Simulation summary

rubidium silver bromide Rb₂AgBr₃ (space group Pnma), neutral missing Br atom (site 2 of 3), 48-atom supercell
functional: DFT-PBEsol
calculated largest eigenvalue gap in the neighborhood of the Fermi level: 2.435 eV
calculated E_LUMO − E_HOMO: 0.000 eV

cesium sodium chromium fluoride Cs₂NaCrF₆ (space group Fm3̄m), (110) slab, 12.2 Å thick layer
functional: HSEsol
ionization potential: 6.62 eV

zirconium iron antimonide Zr₁₀FeSb₅ (space group C2), substitutional Hf impurity at the Zr site (6-fold site), site fraction 1/20
functional: optPBE-vdW
density of states N(E) averaged over approximately EF ± 0.4 eV: 0.852 states/eV per atom
spin polarization near EF: 0.69 %
M_tot per cell: 2.704 μ_B
highest spin moment of any atom: 1.503 μ_B

strontium tin sulfide Sr₂SnS₃ (space group C2/c), (110) slab, 10.8 Å thick layer
functional: DFT-PBEsol
surface energy γ: 0.63 J/m²